When LiNp2MoO8 (Cmmm) is calculated with DFT (r2SCAN), the nearest neighbours (Mo–O) is 1.89 Å, the nearest neighbours (Li–O) is 2.06 Å and the nearest neighbours (Np–O) is 2.13 Å.

When RhAgZn₄ (C2/m) is calculated with DFT (r2SCAN), the unscreened plasma energy of free electrons is 6.65 eV, the least unscreened plasma energy over polarisations is 5.95 eV, the lowest plasmon is 11.94 eV, the plasmonic quality −ε1/ε2 at 633 nm is 0.52, the sunlight absorbed by an opaque piece is 33 % and the daylight through a 10 nm film is 32 %.

We ran DFT (r2SCAN) on Y3Ni2Zn9 (Immm) and found that its plasma frequency is 3.61 eV, its rms Fermi velocity is 3.68 ×10⁵ m/s, its resistivity times mean free path is 15.6 ×10⁻¹⁶ Ω m², its lowest plasma frequency is 2.93 eV, its highest plasma frequency is 4.38 eV and its resistivity times mean free path along best axis is 11.1 ×10⁻¹⁶ Ω m².

We ran DFT (r2SCAN) on SrCaMg₂Au₄ (R3̄m) and found that its absorption of a small sphere in water (400 to 700 nm) is 33 μm²/μm³ and its absorption of a small sphere in water (700 to 1350 nm) is 5.6 μm²/μm³.

When Nb2Co5ZnB2 (P4/mbm) is calculated with DFT (r2SCAN), the states at the Fermi level per eV per atom of its element (Nb 4d) is 0.90, the states at the Fermi level per eV per atom of its element (Co 3d) is 0.64, the states at the Fermi level per eV per atom of its element (Zn 3d) is 0.019 and the states at the Fermi level per eV per atom of its element (B 2p) is 0.14.

When Ca₃Ge₂Si₂ (C2/m) is calculated with DFT (r2SCAN), the mean Bader basin volume (Ca) is 14.8 Å³, the mean Bader basin volume (Ge) is 33.3 Å³ and the mean Bader basin volume (Si) is 25.7 Å³.

We ran DFT (r2SCAN) on La₆PdGe₂ (P6̄2m) and found that its elastic constant (C11) is 63.0 GPa, its elastic constant (C12) is 38.1 GPa, its elastic constant (C13) is 41.1 GPa, its elastic constant (C33) is 77.4 GPa and its elastic constant (C44) is 24.4 GPa.

When FeSn₂O₂Cl₂ (C2/m) is calculated with r²SCAN+U+rVV10, the electron mass within layers is 0.35 m_e, the electron density of states mass is 0.97 m_e, the effective density of conduction states at 300 K is 2.4e+19 per cm³, the distance to the next conduction band of its spin is 0.61 eV, the hole mass is 2.4 m_e and the hole mass within layers is 2.7 m_e.